DFT results

Task: estimate the DFT-PBEsol result for F6LiSrZn in P312.
Answer: lowest optical phonon at the zone centre (negative if imaginary) 81.05 cm⁻¹